Crystal; Symmetry; Case; Theory; Remark; ¹⁷O Fermi contact term [MHz]; Electron–nuclear dipolar coupling constant T for ¹⁷O (A∥ = A_iso + 2T) [MHz]; Nuclear quadrupole coupling constant of ¹⁷O [MHz]; Atomic spin population (Voronoi partitioning) [electrons]
α-Al₂O₃; -; (v(O)–Mg(Al)) defect complex, charge 0, spin 1/2, about C1 symmetry, nucleus: O with 4 Al at 1.87 to 1.99 Å, 1.94 Å from the atom with the most spin; PBEsol on HSE06 geometries; -; -17.2; -4.38; 1.72; 0.036
α-quartz SiO2; P3221; C on O's site next to Mg on Si's site, charge 0, spin 1, about C1 symmetry, nucleus: O with 2 Si at 1.61 to 1.62 Å, 3.09 Å from the atom with the most spin; PBEsol on HSE06 geometries; the ground state is unsure; -5.68; -1.10; -5.19; 0.019
monoclinic HfO2; P21/c; Al on Hf's site next to a vacancy of O, charge 0, spin 1/2, on the O site with 3 Hf at a mean 2.08 Å, about C1 symmetry, nucleus: O with 1 Al at 1.91 Å and 2 Hf at 2.03 to 2.05 Å, 3.69 Å from the atom with the most spin; DD-PBE0 on HSE06 geometries; -; -15.4; -2.66; 0.64; 0.041